First-principles data

Task: estimate the r2SCAN+rVV10 result for Br2 Po1 Sr2 [P-3m1].
Answer: total magnetic moment per atom 0.00 μB per atom

Task: estimate the r²SCAN result for As2 Be2 Sr1 [P-3m1] (spin polarisation off).
Answer: bulk modulus B 70 GPa

Q: What does r²SCAN give for Co1 Se4 Sn1 Zn1 [I-42m]?
A: The mass density is 5.26 g/cc, the formation energy ΔEcp relative to the most competing phases is 26 meV per atom and the E_coh per atom is 3.29 eV per atom.

Q: What does HSE06 give for K2PdAs2 [Cmcm]?
A: The calculated band-gap energy is 1.54 eV.

Task: estimate the r²SCAN result for B2 Ir1 La1 Os1 [C2/c].
Answer: total magnetic moment per atom 0.00 μB per atom

Q: What does r²SCAN give for Cd1 Hg1 K1 [Pnma]?
A: The formation energy per atom is -0.20 eV per atom.

Task: estimate the r2SCANh result for Ba1 Cl6 Cs1 Y1 [P-6].
Answer: formation energy per atom -2.65 eV per atom

Task: estimate the r²SCAN result for Cd1 Fe2 Se4 [I-4].
Answer: mass density 4.98 g/cc and E_coh per atom 3.39 eV per atom

Q: What does an optimally tuned hybrid with spin-orbit coupling give for As1 P3 Si2 Zn2 [C2]?
A: The calculated band-gap energy is 1.96 eV.

Q: What does PBEsol against the same mixture give for Cd1 Cl4 Li2 [P21/m] (compare: mixture)?
A: The E(compound) − E(competing-phase mixture) in PBEsol is 39 meV per atom.

Q: What does r2SCAN+rVV10 give for Al1 Br3 Fr1 H1 [Pnma]?
A: The volume is 34.2 Å3/atom.

Q: What does PBE give for As1 I1 Mg5 N2 [P4/mmm]?
A: The formation energy per atom is -0.64 eV per atom.

Task: estimate the PBE result for C1 O1 V2 [R-3m].
Answer: total magnetic moment per atom 0.00 μB per atom

Q: What does r2SCAN+rVV10 give for Rb4Cr6S7 [Amm2]?
A: The mass density is 3.50 g/cc, the formation energy ΔEcp relative to the most competing phases is 50 meV per atom and the E_coh per atom is 3.78 eV per atom.

Q: What does r2SCANh give for Ga1 N4 P1 Zn2 [I-4]?
A: The total magnetic moment per atom is 0.00 μB per atom.

Q: What does r²SCAN give for Be2 Co1 Ni1 [P4/mmm]?
A: The bulk modulus B is 207 GPa.